Simulation summary

Compound & Symmetry & Theory & Result & experiment \\
\hline
hexagonal ScHf$_{3}$Zr$_{2}$ & P$\bar{6}$2m, no. 189 & DFT (r2SCAN) & density 9.21 g/cm³; energy above competing phases 13 meV/atom; cohesive energy 5.75 eV/atom; states at Fermi level 0.61 per eV per atom & - \\
cubic Hf$_{2}$Mn & Fd$\bar{3}$m, no. 227 & DFT (r2SCAN) & density 11.91 g/cm³; energy above competing phases 37 meV/atom; cohesive energy 5.38 eV/atom; states at Fermi level 0.71 per eV per atom & - \\
tetragonal ordered Mg$_{0.8}$Zn$_{0.2}$O & I4/m, no. 87 & vdW-DF3-opt2 & density 4.23 g/cm³; energy above competing phases 20 meV/atom & - \\
M-YTaO$_{4}$ & C2/c, no. 15 & DFT (r2SCAN) & density 7.54 g/cm³; energy above competing phases -62 meV/atom; cohesive energy 7.47 eV/atom & YTaO4 (phase not stated): density = 7.5 g/cm³ (Nb-activated phosphor) \\
monoclinic Sr$_{2}$CoSbO$_{6}$ & C2/m, no. 12 & r²SCAN+U+rVV10 & density 6.12 g/cm³; energy above competing phases -7 meV/atom & - \\
AcMnO3 & Pm-3m & DFT (r2SCAN) & density 8.81 g/cm³; energy above competing phases -67 meV/atom; cohesive energy 6.07 eV/atom; states at Fermi level 0.10 per eV per atom & - \\
tetragonal MgAl$_{2}$SnN$_{4}$ & I$\bar{4}$2m, no. 121 & DFT (r2SCAN) & density 4.37 g/cm³; energy above competing phases 60 meV/atom; cohesive energy 4.92 eV/atom & - \\
rhombohedral Hf$_{4}$C$_{3}$ & R$\bar{3}$m, no. 166 & DFT (r2SCAN) & density 12.51 g/cm³; energy above competing phases 36 meV/atom; cohesive energy 7.85 eV/atom; states at Fermi level 0.37 per eV per atom & - \\
tetragonal Hf$_{2}$CoIn & P4/mmm, no. 123 & DFT-PBEsol & density 12.20 g/cm³; energy above competing phases 89 meV/atom; states at Fermi level 1.06 per eV per atom & - \\
BaAl(BO3)F2 & P-62c & DFT (r2SCAN) & density 4.47 g/cm³; energy above competing phases -21 meV/atom; cohesive energy 6.21 eV/atom & - \\
cubic Zn$_{4}$B$_{6}$O$_{12}$Se & I$\bar{4}$3m, no. 217 & DFT (r2SCAN) & density 4.39 g/cm³; energy above competing phases -20 meV/atom; cohesive energy 5.71 eV/atom & - \\
hexagonal Y$_{8}$Sc$_{7}$Ga & P$\bar{6}$m2, no. 187 & DFT (r2SCAN) & density 4.03 g/cm³; energy above competing phases 133 meV/atom; cohesive energy 3.97 eV/atom; states at Fermi level 0.93 per eV per atom & - \\
Pd2CuCd & P4/mmm & DFT-PBEsol & density 10.99 g/cm³; energy above competing phases 0 meV/atom; states at Fermi level 0.24 per eV per atom & - \\
monoclinic AlRuO$_{4}$ & P2$_{1}$/c, no. 14 & DFT (r2SCAN) & density 5.43 g/cm³; energy above competing phases 7 meV/atom; cohesive energy 5.53 eV/atom & - \\
Zn2TeS & R3m & r²SCAN+rVV10 & density 5.11 g/cm³; energy above competing phases 83 meV/atom; cohesive energy 2.91 eV/atom & - \\
Sc5ZrN4 & C2/m & DFT (r2SCAN) & density 4.37 g/cm³; energy above competing phases 58 meV/atom; cohesive energy 6.20 eV/atom; states at Fermi level 0.31 per eV per atom & - \\
tetragonal Mn$_{2}$Ni$_{5}$Ge & P4/mmm, no. 123 & DFT (r2SCAN) & density 8.52 g/cm³; energy above competing phases 49 meV/atom; cohesive energy 4.42 eV/atom; states at Fermi level 0.61 per eV per atom & - \\
cubic MgMo$_{2}$O$_{4}$ & Fd$\bar{3}$m, no. 227 & r²SCAN+U & density 5.49 g/cm³; energy above competing phases -4 meV/atom & - \\
Hf3CBi & Pm-3m & r²SCAN+rVV10 & density 13.43 g/cm³; energy above competing phases 355 meV/atom; cohesive energy 6.32 eV/atom; states at Fermi level 0.85 per eV per atom & - \\
monoclinic Pd$_{3}$B & C2/m, no. 12 & DFT (r2SCAN) & density 10.29 g/cm³; energy above competing phases 20 meV/atom; cohesive energy 4.86 eV/atom; states at Fermi level 0.34 per eV per atom & Pd3B (Pnma): density = 10.925 g/cm³ (X-ray) \\
orthorhombic ZnSiAsP & I2$_{1}$2$_{1}$2$_{1}$, no. 24 & DFT (r2SCAN) & density 4.11 g/cm³; energy above competing phases 8 meV/atom; cohesive energy 3.43 eV/atom & - \\
rhombohedral SmZnPO & R$\bar{3}$m, no. 166 & hybrid DFT (HSE06) & density 6.30 g/cm³; energy above competing phases -67 meV/atom & - \\
orthorhombic Ti$_{3}$GeO$_{8}$ & C222, no. 21 & r²SCAN+U+rVV10 & density 4.27 g/cm³; energy above competing phases 40 meV/atom & - \\
cubic Ti$_{2}$NbSn & Fm$\bar{3}$m, no. 225 & DFT-PBEsol & density 7.37 g/cm³; energy above competing phases 65 meV/atom; states at Fermi level 0.82 per eV per atom & - \\
cubic Cs$_{2}$MnFe(CN)$_{6}$ & Fm$\bar{3}$m, no. 225 & DFT (r2SCAN) & density 3.07 g/cm³; energy above competing phases -1 meV/atom; cohesive energy 5.51 eV/atom & - \\
monoclinic MoP$_{2}$O$_{7}$ & C2, no. 5 & r²SCAN+U & density 3.71 g/cm³; energy above competing phases 20 meV/atom & - \\
monoclinic La$_{6}$Ir$_{3}$Sn & P2$_{1}$/m, no. 11 & DFT (r2SCAN) & density 8.31 g/cm³; energy above competing phases 19 meV/atom; cohesive energy 5.60 eV/atom; states at Fermi level 0.69 per eV per atom & - \\
rhombohedral CaPd$_{6}$Sn$_{4}$ & R$\bar{3}$m, no. 166 & r²SCAN+rVV10 & density 9.49 g/cm³; energy above competing phases 79 meV/atom; cohesive energy 4.45 eV/atom; states at Fermi level 0.53 per eV per atom & - \\
hexagonal Y$_{6}$MnBi$_{2}$ & P$\bar{6}$2m, no. 189 & DFT (r2SCAN) & density 6.35 g/cm³; energy above competing phases -51 meV/atom; cohesive energy 4.19 eV/atom; states at Fermi level 0.30 per eV per atom & - \\
tetragonal Li$_{4}$CaGa$_{2}$ & P4$_{2}$/mnm, no. 136 & DFT (r2SCAN) & density 2.50 g/cm³; energy above competing phases 77 meV/atom; cohesive energy 2.23 eV/atom; states at Fermi level 0.46 per eV per atom & - \\
rhombohedral PtAu$_{2}$Sn$_{4}$ & R$\bar{3}$m, no. 166 & r²SCAN+rVV10 & density 11.12 g/cm³; energy above competing phases 57 meV/atom; cohesive energy 4.16 eV/atom; states at Fermi level 0.40 per eV per atom & - \\
trigonal SbTe$_{2}$ & P$\bar{3}$m1, no. 164 & r²SCAN+rVV10 & density 6.56 g/cm³; energy above competing phases 64 meV/atom; cohesive energy 2.64 eV/atom; states at Fermi level 0.678 per eV per atom & - \\